Calculated properties

When a (100)-oriented surface of HfTi2Si2 (#127) (10.3 Å thick layer) is calculated with HSE06, the theoretical energy gap is 0.00 eV.

When the (110) surface of Sc3CoZn2 (P4/mmm) (4.5 Å film) is calculated with PBEsol, the work function is 3.56 eV.

When Mg2SeTe (P4/mmm) is calculated with mBEEF, the mean atomic volume is 23.3 Å3/atom.

We ran r2SCAN on Zn substituting for Sn in α-Sn (Fd-3m) (1 in 32) and found that its unit-cell parameter a is 6.530 Å, its average distance from the impurity site to the 4 nearest atoms is 2.613 Å and its relative variation of the volume per atom is -1.672 %.

When the (100) surface of Ba2InO4 (I4/mmm) (10.5 Å film) is calculated with mBEEF, the density of electronic states g(E) within roughly 0.2 eV on either side of the Fermi level is 1.236 states/eV per atom.

We ran r2SCAN+D3(BJ) on a nanosheet of HfTiSe2Te2 (#8) (number of layers: 1) and found that its density of electronic states g(E) within roughly 0.2 eV on either side of the Fermi level is 0.225 states/eV per atom.

We ran AM05 on a neutral In vacancy in Ta3InB2 (P63/mmc) (36-atom cell) and found that its density of electronic states g(E) within roughly 0.4 eV on either side of the Fermi level is 0.414 states/eV per atom.

We ran r2SCAN on Sr3Pd3Si (#2) and found that its unit-cell parameter a is 4.368 Å, its unit-cell edge length b is 6.154 Å and its c is 14.54 Å.

When CdSn4Se5 (#139) is calculated with PET-OMat-S (machine-learned potential), the softest optical mode frequency at q = 0 (negative if unstable) is -35.33 cm^-1.

We ran HSE12s on a nanosheet of WMoS3Se (#10) (number of layers: 1) and found that its theoretical energy gap is 2.08 eV.

We ran r2SCAN on a substitutional Co impurity at the Cu site in IrCu2 (#164) (on 1 of 18 sublattice sites) and found that its substitution energy is 0.35 eV.

When the (001) surface of Ba2VO4 (I4/mmm) (13.3 Å film) is calculated with PBEsol, the work function is 1.18 eV.

We ran SOGGA on a neutral Ge interstitial in La5Ge2Sb (Fmmm) (32-atom cell, from the pure elements) (remark: doubtful: it includes the strain energy of another functional's geometry) and found that its formation energy is -0.70 eV.

When SrSbAsO6 (#149) is calculated with MACE-MPA-0 (machine-learned potential), the mean atomic volume is 14.0 Å3/atom.

We ran r2SCAN on a neutral Sb-on-In antisite (site 5 of 6) in In6AlAs2Sb5 (#8) (supercell size: 42 atoms) and found that its mean outward displacement of first-shell atoms from the defect site is 0.108 Å and its largest displacement of a host atom is 0.162 Å.

When BaSrCa2Au4In4 (#12) is calculated with MS1, the density of electronic states g(E) within roughly 0.4 eV on either side of the Fermi level is 0.551 states/eV per atom.